Simulation summary

r²SCAN predicts that Ga2 La1 Ni1 in Cmmm has a bulk modulus of 91 GPa.

r²SCAN gives Al1 As3 Cd1 Si1 in Cc a theoretical band gap of 1.35 eV.

r2SCAN+rVV10 gives In2GaAlSiTe4 in P-3m1 a lattice thermal conductivity in its best direction at 300 K by the Boltzmann equation in r2SCAN of 10.02 W/(m K).

PBEsol predicts that Al5 Si1 Zr2 in P-4m2 has a phonon-limited resistivity at 300 K along the best direction of 13.01 μΩ cm, a ratio of the highest to the lowest resistivity by direction of 1.74, a phonon-limited resistivity at 77 K by Ziman's formula of 1.38 μΩ cm, a rise of the phonon-limited resistivity with temperature at 300 K of 0.401 % per K, a Drude lifetime of the electrons at 300 K of 29.1 fs and a plasma energy in PBEsol of 3.33 eV.

r2SCAN+U gives Cs1 Cu2 O2 Tl1 in P-4 a density of 6.12 g/cm³ and an energy above competing phases of 48 meV/atom.

r2SCAN+rVV10 gives Hg5Se4S in R3m a density of 7.93 g/cm³, an energy above competing phases of 32 meV/atom, a cohesive energy of 1.98 eV/atom and a states at Fermi level of 0.01 per eV per atom.

Meep, on r2SCAN gives Al3Te5 in Pmma (gap: own, wavelength: 248, period: 100, width: 30, height: 150) a wire-grid extinction ratio at 248 nm of 39.7 dB and a wire-grid transmittance at 248 nm of 42 %.

rev-vdW-DF2 predicts that Ag3 Br1 in Pmma has a formation energy of -0.11 eV per atom.

r²SCAN gives the (2-1-12) surface of Sc12C5S7 in P-31m a work function of 2.69 eV.

r²SCAN gives In3 O6 Sb1 in R-3 a volume of 13.8 Å³ per atom.

r²SCAN gives Ag1 Hg1 Pd2 in Pmmm a formation energy of -0.17 eV per atom.

HSE06 gives Cs2 I4 O11 in P21 a theoretical band gap of 4.40 eV.